First-principles data

| formula | case | functional | remark | piezoelectric charge constant d31 [pm/V] | piezoelectric charge constant d32 [pm/V] | piezoelectric charge constant d15 [pm/V] | piezoelectric charge constant d24 [pm/V] |
|---|---|---|---|---|---|---|---|
| La,V-codoped polar orthorhombic HfO2 (Pca2₁) with 6.25% La and 6.25% V on the cation sites | stress-free, one quasi-random Hf28La2V2O64 cell, single domain, axis 1 the long one and 3 along the polarization as counted from fluorite | r²SCAN | not checked against measurements; uncertain, as one strain is very soft | -7.7 | -1.1 | 21.3 | 12.0 |